DFT results

RPBE + transition-state theory with a kT/h prefactor predicts that a regular Si-Si bond near the interface of SiO2 on Si(001) (0.2 Å into the amorphous SiO2 from interface 2, total charge 0, reaction: Si-Si + H2O → Si-OH + H-Si) (remark: one path at one site in one model; the bonds that change differ from those named; an end point may not be fully relaxed; not checked against measurements) has a log10 of the zero-point-corrected forward rate per second (at 125 °C) of -14.7, a log10 of the zero-point-corrected forward rate per second (at 400 °C) of -3.2, a log10 of the zero-point-corrected reverse rate per second (at 125 °C) of -7.0 and a log10 of the zero-point-corrected reverse rate per second (at 400 °C) of 1.4. RPBE + transition-state theory with a kT/h prefactor gives an N dangling bond (backed by two Si and one Ga) near the interface of Si3N4 on the polar faces of GaN (1.1 Å into the amorphous Si3N4 from interface 1, the Ga face, (0001), of GaN against Si3N4, total charge 0, reaction: N-H → bare N + H on a nearby anion) (remark: one path at one site in one model; not checked against measurements) a log10 of the zero-point-corrected forward rate per second (at 125 °C) of -12.3, a log10 of the zero-point-corrected forward rate per second (at 400 °C) of -1.7, a log10 of the zero-point-corrected reverse rate per second (at 125 °C) of -10.7 and a log10 of the zero-point-corrected reverse rate per second (at 400 °C) of -0.8. HSE06 + transition-state theory with a kT/h prefactor predicts that a trivalent silicon defect bonded to three carbon atoms near the interface of SiO$_{2}$ on the polar faces of 4H-SiC (0.8 Å into the 4H-SiC from interface 1, the Si face, (0001), of 4H-SiC against SiO2, total charge -1, reaction: Si-H + H in a bond of the channel → bare Si + H2) (remark: one path at one site in one model; the bonds that change differ from those named; an end point may not be fully relaxed; more than one step, with one saddle converged; the reactants have a lower arrangement; this method missed its lab check) has a log10 of the zero-point-corrected forward rate per second (at 125 °C) of 10.5 and a log10 of the zero-point-corrected forward rate per second (at 400 °C) of 11.7. HISS + transition-state theory with a kT/h prefactor gives ordinary oxygen site in the vicinity of the interface of amorphous SiO$_{2}$ on amorphous InGaZnO$_{4}$ (2.2 Å into the amorphous InGaZnO4 from interface 1, total charge +1, reaction: O-H → H on another O, sought towards the channel's middle) (remark: one path at one site in one model; not checked against measurements) a log10 of the zero-point-corrected forward rate per second (at 125 °C) of 6.3 and a log10 of the zero-point-corrected forward rate per second (at 400 °C) of 9.2.